compound; space group; functional; result
Ba2GeBi2; P21/c; r²SCAN+rVV10; "average Bader volume of Ba 30.5 Å³; average Bader volume of Ge 27.7 Å³; average Bader volume of Bi 50.2 Å³"
Pd3CoLa2As4; P-4m2; r²SCAN; "average La Bader charge 1.62 e; average Co Bader charge 0.14 e; average Pd Bader charge -0.48 e; average As Bader charge -0.48 e"